Computed values

[r2SCAN] TiPdAl (P63/mmc, #194), (10-10) surface, t_film = 7.7 Å: WF = 4.83 eV
[r2SCAN-L] Zr10Ta2AsN11 (P1, #1): electronic density of states near the Fermi level (within about 0.4 eV) = 0.343 states/eV per atom
[PBEsol] CsYMnBr6 (P312, #149): E_form = -1.64 eV/atom
[HSE06] Pb2CdSnTe4 (P4mm, #99), (110) surface, t_film = 15.8 Å: ionisation energy = 4.60 eV
[LDA] VCr3 (Cmcm), (110) surface, 9.3 Å film: electronic density of states near the Fermi level (within about 0.2 eV) = 0.840 states/eV per atom
[r2SCAN] Ti2Mo4Si5 (C2/c, #15), Al_Si center (next to 6 Mo, 3 Si and 1 Ti), substituted fraction x = 1/20: lattice constant a = 9.226 Å, unit-cell edge length b = 16.39 Å, c-axis lattice parameter = 5.033 Å, average of the 10 shortest interatomic distances from the doping site = 2.673 Å, change in cell volume per atom = 0.377 %
[r2SCAN] Zr6VTe2 (P-62m), Br substituting for Te, 16.7% Br: lattice constant a = 7.780 Å, c-axis lattice parameter = 3.693 Å, average of the 9 shortest interatomic distances from the doping site = 3.007 Å, change in cell volume per atom = -0.863 %
[r2SCAN-L] BaPdP (P213, #198), Va_P^0 center, 24-site supercell: electronic density of states near the Fermi level (within about 0.4 eV) = 0.463 states/eV per atom
[r2SCAN] Hf2S3Te (C2/m, #12), two-dimensional structure, 1-layer-thick film (remark: doubtful): conduction band minimum below the vacuum level = 4.98 eV
[PBEsol] CoPtNi3Al5 (P4mm, #99), Va_Al^0 center (site 5 of 5), 40-atom supercell, elemental reference states: E_f = 2.74 eV
[MEAM (force field)] Mo5Pt4 (I4/mmm, #139), (110) surface, t_film = 5.9 Å: E_surf = 2.37 J/m^2
[LDA] CsKSiH6 (F-43m): calculated bandgap energy = 1.74 eV
[r2SCAN] RuRh2 (P-3m1, #164), (11-20) surface, t_film = 5.3 Å: E_surf = 2.83 J/m^2
[PBEsol] Pt2Ni3Al5 (P2/m), (110) surface, 10.9 Å film: E_surf = 2.01 J/m^2
[SG4] Ag2GaGeTe4 (I-4, #82), Ge_Ag^0 center (site 1 of 2), 32-site supercell: electronic density of states near the Fermi level (within about 0.4 eV) = 0.332 states/eV per atom
[HSE06] CoAu2AgIn (P3m1, #156), (11-20) surface, t_film = 4.3 Å (remark: doubtful: the cells may differ in a second way, such as a distortion that only some of them made, so their differences needn't come from the stated change): WF = 4.13 eV
[vdW-DF-cx] Ag6GaAl (P4/mmm, #123), Cd_Ag center (next to 8 Ag and 4 Ga), substituted fraction x = 1/24: electronic density of states near the Fermi level (within about 0.4 eV) = 0.301 states/eV per atom
[PBEsol] MgPt5As (P4/mmm, #123), Li_Mg center, substituted fraction x = 1/4: electronic density of states near the Fermi level (within about 0.4 eV) = 0.491 states/eV per atom
[r2SCAN] Al4AsSb3 (P3m1), neutral Sb-on-As antisite, 72-atom cell, from the pure elements: E_f = 0.45 eV
[r2SCAN] MgIr4Zn2Ga (P4/mmm, #123), Si_Ga center, substituted fraction x = 1/4: substitution energy E_sub = -1.08 eV
[PET-OMat-S (machine-learned potential)] NbWSe3Te (P3m1, #156), As_Te center (site 2 of 2), substituted fraction x = 1/6 (remark: doubtful: it includes the strain energy of another functional's geometry): substitution energy E_sub = 0.41 eV
[r2SCAN] PdNi5 (P-6m2, #187): electronic density of states near the Fermi level (within about 0.2 eV) = 1.350 states/eV per atom, spin polarisation in the vicinity of the Fermi level = -76.53 %, largest atomic spin magnetic moment = 0.857 μB
[LDA] hexagonal Sb2Te (P-3m1, #164) (remark: doubtful): electronic density of states near the Fermi level (within about 0.4 eV) = 0.160 states/eV per atom
[PBEsol] Zr5Ga3 (P63/mcm, #193), Ti_Zr center (8-fold site), substituted fraction x = 1/20: substitution energy E_sub = 0.04 eV
[PBEsol] RuIrCu (P4/nmm, #129), (101) surface, t_film = 10.4 Å: E_surf = 2.87 J/m^2
[HSE06] ZrNb4Mn5 (P4/mmm, #123), (110) surface, t_film = 6.5 Å: calculated bandgap energy = 0.00 eV
[vdW-DF-C09] LiBi (P4/mmm), (110) surface, 11.8 Å film (remark: doubtful): WF = 3.80 eV
[PBEsol] CsAgS3 (C2/c, #15): hole eff. mass (directional harmonic avg.) = 1.304 m_e, G_H = 7.26 GPa, Young's modulus E in the Hill approximation = 19.03 GPa, ν_H = 0.310, longitudinal wave speed c_L in a polycrystal = 2.515 km s⁻¹
[HSE06+D3] Ga2SnI6 (R3, #146), two-dimensional structure, 2 layers thick: cleavage energy = 0.11 J/m^2
[r2SCAN+SOC] Ti3Mo3Al2 (R32), (10-10) surface, 4.1 Å film (remark: doubtful: it includes the strain energy of another functional's geometry): E_surf = 2.20 J/m^2
[HSE06] Ba4PtO6 (R-3c, #167), In_Pt center, substituted fraction x = 1/4: calculated largest E_g near the Fermi energy = 2.981 eV, calculated E_gap (HOMO-LUMO) = 0.166 eV, largest atomic spin magnetic moment = 0.265 μB
[PBEsol] NiF3 (R-3, #148): largest atomic spin magnetic moment = 1.332 μB